Calculations on a free-standing (010) slab of monoclinic (P21/c) ZrO2 with 6 cation layers (1 substitutional (NH)_O per 27 Å² of each surface) with r²SCAN+rVV10 (remark: not checked against measurements; sensitive to the arrangement of H; the k-mesh can miss a band edge) yield an electron affinity (from the bulk band edge, mean of both faces) of 2.85 eV. Calculations on a substrate-free Hf0.5Zr0.5O2 film 4 cation layers thick, cut parallel to the (110) plane of the tetragonal P42/nmc crystal (indexed on a 3.6 × 3.6 × 5.2 Å cell, Hf and Zr in alternate planes, in-plane lattice relaxed, with areas as cut, bare, held to its symmetry) with one-shot HSE06 on r²SCAN+rVV10 orbitals and geometries (remark: not checked against measurements; keeps its phase only while its symmetry is held; the k-mesh can miss a band edge) yield an electron affinity (from the bulk band edge, mean of both faces) of 3.05 eV. With HSE06 on r²SCAN+rVV10 geometries, we obtain for an unsupported 8-cation-layer (101) slab cleaved from ferroelectric o-HfO2 (Pca21) (clean slab at +3% equibiaxial strain, polar axis along [001]) (remark: not checked against measurements; it may have no barrier to the lower form; only metastable; the k-mesh can miss a band edge) an electron affinity (from the bulk band edge, polarization's positive face) of 0.57 eV and an electron affinity (from the bulk band edge, polarization's negative face) of 2.11 eV. With r²SCAN+rVV10, we obtain for a free-standing (0001) film of 8 cation layers cut from α (corundum, R-3c) Al2O3 (indexed on a 4.8 × 4.8 × 13.0 Å cell, with 1 × (O replaced by NH) on each face per 20 Å² cell) (remark: not checked against measurements; sensitive to the arrangement of H; the k-mesh can miss a band edge) an electron affinity (from the bulk band edge, mean of both faces) of -0.82 eV. Calculations on a free-standing (101)-oriented anatase TiO2 film (I41/amd, 4 cation layers thick) (double-sided adsorption, 2 NH3 per side per (2×1) cell of 39 Å²) with one-shot HSE06 on r²SCAN+rVV10 orbitals and geometries (remark: not checked against measurements; sensitive to the arrangement of H; one-shot gaps come out too wide in this compound; the k-mesh can miss a band edge) yield an electron affinity (from the bulk band edge, mean of both faces) of 1.38 eV. Calculations on a wurtzite AlN (10-10) slab model (space group P63mc, 6 cation layers, no substrate) (in-plane lattice: relaxed, reference area: as cut, surfaces: bare) with one-shot HSE06 on r²SCAN+rVV10 orbitals and geometries (remark: not checked against measurements; the k-mesh can miss a band edge) yield an electron affinity (from the bulk band edge, mean of both faces) of 1.24 eV. Calculations on a free-standing (100) film of 6 cation layers cut from rutile (P42/mnm) SnO2 (2×1 cell, with 2 × (O replaced by NH) on each face per 30 Å² cell) with r²SCAN+rVV10 (remark: not checked against measurements; sensitive to the arrangement of H; the k-mesh can miss a band edge) yield an electron affinity (from the bulk band edge, face with the higher vacuum level) of 5.43 eV and an electron affinity (from the bulk band edge, face with the lower vacuum level) of 4.38 eV. Calculations on free-standing α-Ga2O3 in the corundum structure (R-3c, (0001) slab, thickness = 5 cation layers) (indices based on a 5.0 × 5.0 × 13.4 Å unit cell, bare surfaces) with r²SCAN+rVV10 (remark: not checked against measurements; the k-mesh can miss a band edge) yield an electron affinity (from the bulk band edge, mean of both faces) of 3.75 eV.